{"compound": "Y3BiO6", "space_group": "R-3, #148", "method": "r²SCAN", "formation enthalpy [eV atom⁻¹]": -3.17}
{"compound": "Pd2CuAg", "space_group": "P63/mmc, #194", "system": "(0001) facet", "method": "RPA, on RPBE's structures", "ΔE_ads of OH at the RPA level [eV]": 0.76, "ΔE_O* (RPA) [eV]": 1.34, "ΔE_O* − ΔE_OH* at the RPA level [eV]": 0.58}
{"compound": "IrVO4", "space_group": "P21, #4", "method": "r²SCAN+U", "calculated bandgap energy [eV]": 0.00}
{"compound": "In2CrTe4", "space_group": "C2, #5", "method": "r²SCAN", "remark": "the magnetic order is undecided", "largest atomic magnetic moment [μB]": 3.63, "μ_0M_s [T]": 0.00, "energetic preference for ferromagnetism over the lowest-lying alternative ordering [meV per magnetic atom]": -1}
{"compound": "MoAs (molybdenum monoarsenide)", "space_group": "P-6m2, #187", "method": "r²SCAN", "shear modulus [GPa]": 118, "Young modulus [GPa]": 295}
{"compound": "PdHfTi2S6", "space_group": "R-3, #148", "system": "(0001) facet", "method": "r²SCAN", "work function [eV]": 5.03}
{"compound": "CuAl2AsSe2", "space_group": "I-4m2, #119", "method": "HSE06", "magnetization M [μB per atom]": 0.00}
{"compound": "ordered Mg0.75Cd0.25Te", "space_group": "I-42m, #121", "method": "r²SCAN", "optical dielectric constant calculated with r2SCAN": 5.47}
{"compound": "Ba2La3Pd9P7", "space_group": "P-6, #174", "method": "r²SCAN+rVV10", "ρ_calc [g/cm³]": 7.74, "signed distance to the hull of all other phases (positive above) [meV atom⁻¹]": 123, "cohesion energy [eV atom⁻¹]": 4.90, "DOS at E_F [per eV per atom]": 0.43}
{"compound": "CaCl2", "space_group": "Pa-3", "system": "(201) surface", "method": "r²SCAN+rVV10", "specific surface energy [J m⁻²]": 0.45}
{"compound": "OsPt2Sb2As2Te2", "space_group": "Pca21, #29", "system": "start: HSE06", "method": "G₀W₀@HSE06", "min. E_g^dir (G0W0, HSE06 start) [eV]": 0.55, "excess of the smallest direct quasiparticle bandgap over the fundamental one in one-shot GW from HSE06 [eV]": 0.31}
{"compound": "Bi17W3O34", "space_group": "P1", "method": "r²SCAN+U", "formation enthalpy [eV atom⁻¹]": -1.55}
{"compound": "ZrGe (zirconium monogermanide)", "space_group": "Cmcm, #63", "system": "(010) facet", "method": "r²SCAN", "specific surface energy [J m⁻²]": 1.18}
{"compound": "Rb2TlSbO3", "space_group": "P213, #198", "method": "r²SCAN", "magnetization M [μB per atom]": 0.00}
{"compound": "Y2Al25N27", "space_group": "Imm2, #44", "system": "Be substitutional on Al (BeAl)", "method": "the study of a defect (r²SCAN, against HSE06's band edges)", "dopant formation energy at mid-gap [eV]": 1.41}
{"compound": "AgPt4Te4", "space_group": "P-3m1, #164", "method": "r²SCAN+D4", "shear modulus [GPa]": 27, "Young modulus [GPa]": 71}